Calculated properties

According to r2SCAN molecular dynamics, the recoil ejection of CH3 from the surface of Si(111), with one CH3 on each top Si atom (COM kick to CH3 along the outward normal, E_recoil = 3.687 eV, 1 C-Si bond to slab, group's C at depth 0.40 Å from topmost atom, A_cell = 1.15 nm², T = 0 K, one run) has a change in CH3 height from 0 to 8.21 fs of 0.530 Å, a change in CH3 height from 0 to 18.71 fs of 1.05 Å, a change in CH3 height from 0 to 32.21 fs of 1.52 Å, a change in CH3 height from 0 to 51.71 fs of 2.02 Å and a change in CH3 height from 0 to 77.21 fs of 2.51 Å.